Simulation summary

Crystal; Space group; System; Theory; Ionization potential (IP) [eV]
Ba4BrSbTe2(100) surface; I4/mmm; 10.3 Å film; rev-vdW-DF2; 3.4
ClF2K(11-20) surface; R-3m; 13.0 Å film; DFT (PBEsol); 6.4